I4/mmm Ba2SnO4(001) with an I4/mmm TiAl3(001) overlayer
functional: r2SCAN+rVV10
remark: this method failed a lab check: work of separation
work of separation per unit area: 0.974 J m⁻²

P-3m1 ZrSe2(0001) with a Fddd BaAu2P4(011) overlayer
functional: r2SCAN+rVV10
work of separation per unit area: 0.508 J m⁻²
smallest cross-interface atomic separation: 2.39 Å
interface dipole: -0.327 eV

Pnma Bi2S3(100) with a F-43m ZnS(110) overlayer
functional: r2SCAN+rVV10
work of separation per unit area: 0.404 J m⁻²
smallest cross-interface atomic separation: 2.48 Å
interface dipole: 0.698 eV

P63/mmc MoSe2(0001) with a F-43m BeSe(110) overlayer, coincidence cell 2
functional: r2SCAN+rVV10
work of separation per unit area: 0.243 J m⁻²
smallest cross-interface atomic separation: 3.63 Å
interface dipole: -0.0885 eV

P4/mmm FePt(101) on P6/mmm MgB2(0001)
functional: r2SCAN+rVV10
work of separation per unit area: 4.60 J m⁻²
smallest cross-interface atomic separation: 2.13 Å
contact potential difference (CPD): -1.18 eV

P63/mmc LaSeF(10-12) with a P21/c As2S3(010) overlayer
functional: r2SCAN+rVV10
work of separation per unit area: 0.601 J m⁻²
smallest cross-interface atomic separation: 2.93 Å
interface dipole: 0.416 eV

I4/mcm Fe2B(211) with a Pm-3m LaCd(110) overlayer
functional: r2SCAN+rVV10
work of separation per unit area: 2.92 J m⁻²
smallest cross-interface atomic separation: 2.55 Å
contact potential difference (CPD): -1.54 eV

P63/m Si3N4(10-10) with a Pmn21 Cu3AsS4(010) overlayer
functional: r2SCAN+rVV10
work of separation per unit area: 1.36 J m⁻²
smallest cross-interface atomic separation: 1.70 Å
interface dipole: -0.510 eV

F-43m InP(111)A with a Fm-3m Al(111) overlayer, coincidence cell 4
functional: r2SCAN+rVV10
remark: this method failed a lab check: work of separation
work of separation per unit area: 1.23 J m⁻²

P63/mcm Hf5Ge3(0001) on P63/mmc Nb2AlC(0001)
functional: r2SCAN+rVV10
work of separation per unit area: 4.27 J m⁻²
smallest cross-interface atomic separation: 2.70 Å
contact potential difference (CPD): -0.576 eV

Cu(111) on VN(001) (rock salt structure)
functional: r2SCAN+rVV10
interface separation energy: 1.78 J m⁻²
work of adhesion (capped at twice the metal surface energy): 1.78 J m⁻²
contact angle: 92.4 deg
interfacial distance: 2.22 Å

P63mc BeO(10-10) with a R-3c NdAlO3(10-11) overlayer
functional: r2SCAN+rVV10
work of separation per unit area: 1.23 J m⁻²
smallest cross-interface atomic separation: 1.66 Å
interface dipole: -2.38 eV